First-principles data

crystal	symmetry	functional	formation enthalpy [eV/atom]
BaRh3Sn2	P6/mmm	DFT-PBEsol	-0.5
Y6ScBN8	P2/m	DFT-PBEsol	-1.4